DFT results

transition-state theory on rev-vdW-DF2//r2SCAN+rVV10 predicts that the reaction SiH3* → SiH* + H2(g) (elimination from an adsorbed fragment; the group's H leaves with one of its own H atoms) at the two atoms of one dimer (Si-SiH3 and Si-H) on otherwise H-terminated Si(001)-(2×1) (periodic surface cell, 2.36 nm²) (remark: not checked against measurements) has a lg(k/s⁻¹) at 400 °C of -1.2, a lg(k/s⁻¹) at 600 °C of 2.1, a lg(k/s⁻¹) at 800 °C of 4.2 and a lg(k/s⁻¹) at 1000 °C of 5.7.
transition-state theory on r2SCAN+rVV10 gives the reaction O-H* + TiI4 → O-TiI3* + HI (first ligand exchange) on α-cristobalite SiO2(101) at a hydroxyl coverage of 4.9 nm⁻² (one OH per silanol Si) (slab area 1.63 nm² per cell) (remark: this method missed its lab check on barriers) a log10(k/s⁻¹) from the adsorbed state at 300 °C of 6.9 and a log10(k/s⁻¹) from the adsorbed state at 400 °C of 7.7.
transition-state theory on HSE06-D3(BJ)//r2SCAN+rVV10 with a ωB97M-V cluster correction predicts that the etch step (*C)3SiH + H2O(g) + H2O(g) → (*C)3Si(OH) + H2(g) + H2O(g) (H2O replacing H, with a second H2O as the proton's relay) on SiC (4H polytype, (0001) surface, each top Si singly H-terminated) (supercell cross-section 0.98 nm²) (remark: r2SCAN+rVV10 missed its lab check on barriers; on the hexagonally stacked one of this polytype's two terraces) has a log10(k/s⁻¹) for barrier crossing from the adsorbed state at 25 °C of -14.4, a log10(k/s⁻¹) for barrier crossing from the adsorbed state at 250 °C of -4.7 and a log10(k/s⁻¹) for barrier crossing from the adsorbed state at 600 °C of 0.3.
transition-state theory on r2SCAN+rVV10 gives the reaction SiH2Cl2(g) → SiHCl2* + H* (dissociative adsorption) at the two atoms of one dimer (bare Ge and bare Ge) on clean Si(001)-2×1, with its top three layers of Ge (2.36 nm² cell) (remark: this method missed its lab check on barriers) a log10(k/s⁻¹) from the adsorbed state at 800 °C of 9.3 and a log10(k/s⁻¹) from the adsorbed state at 1000 °C of 9.7.
transition-state theory on r2SCAN+rVV10 gives the reaction O-H* + AlCl3 → O-AlCl2* + HCl (first ligand exchange) on hydroxylated α-Al2O3(0001), with 15.3 bridging OH per nm² (1.37 nm² cell) (remark: this method missed its lab check on barriers; the products lie above the transition state) a log10(k/s⁻¹) from the adsorbed state at 100 °C of -0.2, a log10(k/s⁻¹) from the adsorbed state at 200 °C of 2.6, a log10(k/s⁻¹) from the adsorbed state at 300 °C of 4.5 and a log10(k/s⁻¹) from the adsorbed state at 400 °C of 5.8.
transition-state theory on rev-vdW-DF2//r2SCAN+rVV10 gives the reaction N-SiHCl2* + NH3 → N-SiHCl(NH2)* + HCl (co-reactant's ligand exchange; following N-H* + SiHCl3 → N-SiHCl2* + HCl; the grafted Si is bonded to one NH of the surface) on (0001) surface of β-Si3N4 covered by 6.0 NH2 and 6.0 NH per nm² (periodic surface cell, 1.50 nm²) (remark: r2SCAN+rVV10 missed its lab check on barriers; the products lie above the transition state) a log10(k/s⁻¹) from the adsorbed state at 300 °C of 11.9.
transition-state theory on HSE06-D3(BJ)//r2SCAN+rVV10 predicts that the reaction H* + H* → H2(g) (recombinative desorption) at neighbouring atoms of two dimers in one row (Ge-H and Ge-H) on otherwise clean Ge(001)-2×1 at ε∥ = −3.0% (periodic surface cell, 2.41 nm²) (remark: r2SCAN+rVV10 missed its lab check on barriers; a state with two lone dangling bonds may have a lower, spin-polarized form; its electronic state is in doubt) has a lg(k/s⁻¹) at 300 °C of -2.9, a lg(k/s⁻¹) at 400 °C of -0.4 and a lg(k/s⁻¹) at 500 °C of 1.5.